First-principles data

DFT-PBEsol predicts that B$_{3}$SbAs$_{2}$(010) [Imm2] (t$_{film}$ = 5.2 Å) has an E$_{surf}$ of 1.64 J/m2.
PET-OMat-S (machine-learned potential) gives zinc blende CdS(110) [F-43m] (t$_{film}$ = 6.2 Å) an E$_{surf}$ of 0.38 J/m2.
DFT-PBE predicts that CoAg(11-20) [P-6m2] (t$_{film}$ = 4.1 Å) has an E$_{surf}$ of 1.13 J/m2.
DFT-r2SCAN gives the (010) surface of NiCu2 [Immm] (8.8 Å film) (remark: doubtful: it includes the strain energy of another functional's geometry) an E$_{surf}$ of 2.03 J/m2.
DFT (LDA) gives C14 Laves phase TiFe$_{2}$(10-10) (t$_{film}$ = 11.9 Å) an E$_{surf}$ of 3.24 J/m2.
PBE+D3(BJ)+U predicts that the (110) surface of ZnO [F-43m] (6.5 Å film) (remark: doubtful: it includes the strain energy of another functional's geometry) has an E$_{surf}$ of 1.18 J/m2.
PET-OMAD-S (machine-learned potential) predicts that TaV(100) [Cmmm] (t$_{film}$ = 8.0 Å) has an E$_{surf}$ of 2.64 J/m2.
In experiments on the (110) surface of GaP (F-43m), the surface energy is 1.5 J/m² (single crystal, (110) face, indentation bend fracture). DFT-r2SCAN predicts that zinc blende GaP(110) (t$_{film}$ = 9.7 Å) has an E$_{surf}$ of 0.91 J/m2.
DFT (LDA) gives CaBe$_{2}$As$_{2}$(11-20) [P-3m1] (t$_{film}$ = 5.7 Å) an E$_{surf}$ of 0.93 J/m2.
DFT-PBE gives Nb$_{5}$VN$_{3}$(010) [Cm] (t$_{film}$ = 9.1 Å) an E$_{surf}$ of 2.67 J/m2.
DFT-PBE gives ordered Hg$_{0.5}$Zn$_{0.5}$Te(11-20) [R3m] (t$_{film}$ = 6.7 Å) (remark: doubtful: it includes the strain energy of another functional's geometry) an E$_{surf}$ of 0.21 J/m2.
DFT-PBE gives TiMoP$_{2}$(010) [Imm2] (t$_{film}$ = 6.6 Å) an E$_{surf}$ of 2.20 J/m2.
DFT-r2SCAN predicts that VCoSi(010) [Pnma] (t$_{film}$ = 3.6 Å) (remark: doubtful: it includes the strain energy of another functional's geometry) has an E$_{surf}$ of 2.73 J/m2.
RPBE predicts that zinc blende InBi(110) (t$_{film}$ = 4.8 Å) (remark: doubtful: it includes the strain energy of another functional's geometry) has an E$_{surf}$ of 0.13 J/m2.
DFT-PBE predicts that IrPtSi$_{2}$(001) [P2$_{1}$/m] (t$_{film}$ = 6.1 Å) has an E$_{surf}$ of 1.75 J/m2.
PET-OMat-S (machine-learned potential) gives the (10-10) surface of wurtzite CdSe [P63mc] (3.8 Å film) an E$_{surf}$ of 0.20 J/m2.
MACE-MPA-0+D3(BJ) (machine-learned potential) gives the (001) surface of AlAs [Pa-3] (10.4 Å film) an E$_{surf}$ of 0.71 J/m2.
PET-OMAD-S (machine-learned potential) gives the (100) surface of Zn2BVAs4 [I-4] (13.4 Å film) an E$_{surf}$ of 0.96 J/m2.
DFT (LDA) gives ordered NiGe$_{0.5}$Si$_{0.5}$(110) [Pmm2] (t$_{film}$ = 6.8 Å) (remark: doubtful: it includes the strain energy of another functional's geometry) an E$_{surf}$ of 1.27 J/m2.
PET-OMat-S (machine-learned potential) gives Na$_{2}$MnN$_{2}$(11-20) [P-3m1] (t$_{film}$ = 7.4 Å) an E$_{surf}$ of -0.13 J/m2.
PET-OMat-S (machine-learned potential) gives the (001) surface of Fe2CoNi [Cmcm] (4.1 Å film) an E$_{surf}$ of 2.01 J/m2.
SevenNet-l3i5 (machine-learned potential) gives CoCuAl$_{3}$(11-20) [P3m1] (t$_{film}$ = 6.1 Å) an E$_{surf}$ of 1.45 J/m2.
PET-MAD-S 1.6 (machine-learned potential) predicts that the (010) surface of In2Ga2PAs3 [Cm] (10.3 Å film) has an E$_{surf}$ of 0.57 J/m2.
DFT-r2SCAN gives ordered PbS$_{0.8}$Se$_{0.2}$(100) [C2/m] (t$_{film}$ = 6.2 Å) an E$_{surf}$ of 0.47 J/m2.